Computed values

* the reaction Ru(CH2CHCHCH2)* + O* → Ru(CH2CHCCH2)* + OH* on Ru(10-15): harmonic transition-state theory on RPBE//rev-vdW-DF2 log10 of the forward rate constant in s⁻¹ (200 °C, per site at unit coverages) -9.3, log10 of the forward rate constant in s⁻¹ (300 °C, per site at unit coverages) -5.4, log10 of the forward rate constant in s⁻¹ (400 °C, per site at unit coverages) -2.6, log10 of the backward rate constant in s⁻¹ (300 °C, per site at unit coverages) -0.6
* *CH₃C(CH₂)OH → *CH₃C(CH)OH + *H over Rh(111): harmonic transition-state theory on rev-vdW-DF2 (remark: this method missed its lab check on barriers) log10 of the forward rate constant in s⁻¹ (200 °C) 10.2, log10 of the forward rate constant in s⁻¹ (300 °C) 10.8, log10 of the forward rate constant in s⁻¹ (400 °C) 11.1, log10 of the backward rate constant in s⁻¹ (300 °C, per site at unit coverages) 8.1, log10 of the reaction probability per collision from the gas (300 °C) 0.0